Calculated properties

## the gas-phase protolysis WH2F4 + H2 → WH3F3 + HF
r2SCAN-D4 on a saddle from the learned potential OrbMol-v2 results
remark: not checked against measurements; DFT didn't confirm this saddle
transition-state electronic energy relative to the separated reactants (singlet path): 91.8 kJ/mol

## gas-phase protolysis Ru(CH3)Cp(CO)2 + HCOOH → Ru(HCOO)Cp(CO)2 + CH4
ωB97M-V on a saddle from the learned potential OrbMol-v2 results
remark: not checked against measurements; DFT didn't confirm this saddle
transition-state electronic energy relative to the separated reactants (singlet path, step 2 of 2): 99.9 kJ/mol

## the gas-phase addition WOF4 + HCOOH → W(HCOO)(OH)F4
r2SCAN-D4 on a saddle from the learned potential OrbMol-v2 results
remark: not checked against measurements; DFT didn't confirm this saddle
transition-state electronic energy relative to the separated reactants (singlet path): -5.2 kJ/mol

## gas-phase ligand-exchange reaction ReF6 + SiH3N(CH3)2 → Re(N(CH3)2)F5 + SiH3F
PBE0-D3(BJ) on a saddle from the learned potential OrbMol-v2 results
remark: not checked against measurements; DFT didn't confirm this saddle; strong spin-orbit coupling is left out
transition-state electronic energy relative to the separated reactants (doublet path): -11.5 kJ/mol

## the gas-phase ligand exchange TiF4 + Ga(CH3)3 → Ti(CH3)F3 + Ga(CH3)2F
PW6B95-D3(BJ) on a saddle from the learned potential OrbMol-v2 results
remark: not checked against measurements; DFT didn't confirm this saddle
transition-state electronic energy relative to the separated reactants (singlet path, step 2 of 2): -5.8 kJ/mol

## gas-phase ligand exchange Ti(N(CH3)2)2Cl2 + Zn(C2H5)2 → Ti(N(CH3)2)2(C2H5)Cl + Zn(C2H5)Cl
PBE0-D3(BJ) on a saddle from the learned potential OrbMol-v2 results
remark: not checked against measurements; DFT didn't confirm this saddle
transition-state electronic energy relative to the separated reactants (singlet path): -12.7 kJ/mol

## the gas-phase ligand exchange WOF4 + TiCl4 → WOClF3 + TiCl3F
PW6B95-D3(BJ) on a saddle from the learned potential OrbMol-v2 results
remark: not checked against measurements; DFT didn't confirm this saddle
transition-state electronic energy relative to the separated reactants (singlet path, step 2 of 2): -22.1 kJ/mol

## gas-phase ligand exchange Ni(CH2CHCH2)Cp + Ga(CH3)3 → Ni(CH3)Cp + Ga(CH2CHCH2)(CH3)2
ωB97M-V on a saddle from the learned potential OrbMol-v2 results
remark: not checked against measurements; DFT didn't confirm this saddle
transition-state electronic energy relative to the separated reactants (singlet path, step 1 of 2): 32.3 kJ/mol

## reaction of MoH2Cl3 with H2 to form MoH3Cl2 and HCl in the gas phase
r2SCAN-D4 on a saddle from the learned potential OrbMol-v2 results
remark: not checked against measurements; DFT didn't confirm this saddle
transition-state electronic energy relative to the separated reactants (doublet path): 95.1 kJ/mol